Formula, Symmetry, Case, Functional, Remark, Result
MnZrO3, #161, -, DFT (PBEsol), not the ground state; doubtful, orientationally averaged effective hole mass (harmonic average) 2.553 m₀
φ-AgIn2(101) surface, -, 6.6 Å thin film, r2SCAN meta-GGA, doubtful: it includes the strain energy of another functional's geometry, surface energy σ 0.56 J/m2
Nb4CN2(100) surface, #119, 4.4 Å thin film, r²SCAN+SOC, doubtful: it includes the strain energy of another functional's geometry, surface energy σ 1.67 J/m2
Si6SnGe5, #157, -, GFN1-xTB (tight binding), -, aggregate compressional wave velocity VP 5.745 km/s; transverse sound velocity vt of the polycrystalline aggregate 3.101 km/s; elastic Debye temperature θD 359.0 K